{"formula": "monoclinic Nb12O29", "sg": "C2/m", "xc": "vdW-DF3-opt2", "density of states within about 0.4 eV of the Fermi level [states/eV per atom]": 0.177}
{"formula": "tetragonal Al3Co2Cu", "sg": "I4/mmm", "case": "+2.25% [100]/[001] shear strain", "xc": "mBEEF", "density of states within about 0.4 eV of the Fermi level [states/eV per atom]": 0.467}
{"formula": "tetragonal Zr3Te", "sg": "I-4", "xc": "PBEsol", "density of states within about 0.4 eV of the Fermi level [states/eV per atom]": 0.830, "shear modulus (Hill average) [GPa]": 42.69, "Young's modulus (Hill average) [GPa]": 114.0, "elastic constant C11 [GPa]": 167.1, "elastic constant C12 [GPa]": 105.2, "elastic constant C13 [GPa]": 74.82}
{"formula": "monoclinic ordered Ta8Al0.5Ga0.5", "sg": "C2/m", "xc": "r²SCAN", "density of states within about 0.4 eV of the Fermi level [states/eV per atom]": 0.915}
{"formula": "NbCo2", "sg": "P63/mmc", "case": "-1.5% biaxial strain in the (10-10) plane", "xc": "PBEsol", "density of states within about 0.4 eV of the Fermi level [states/eV per atom]": 1.422, "spin polarisation near the Fermi level [%]": -5.94, "largest spin moment on one atom [μB]": 0.591, "energy relative to the unstrained cell [meV/atom]": 8.251, "mean in-plane stress, positive in tension [GPa]": -7.464}
{"formula": "orthorhombic SnCoLa2", "sg": "Pnma", "xc": "HSE06", "density of states within about 0.4 eV of the Fermi level [states/eV per atom]": 0.507, "spin polarisation near the Fermi level [%]": -7.41, "largest spin moment on one atom [μB]": 1.727}
{"formula": "tetragonal Pd6RhW", "sg": "P4/mmm", "xc": "PBEsol", "density of states within about 0.4 eV of the Fermi level [states/eV per atom]": 1.113}
{"formula": "orthorhombic Ga6Co5", "sg": "Immm", "case": "ε_[100] = -1%, uniaxial", "xc": "r²SCAN", "remark": "doubtful: the average over energy may be far from the value at the Fermi level itself, and can even change the other way", "density of states within about 0.4 eV of the Fermi level [states/eV per atom]": 0.474}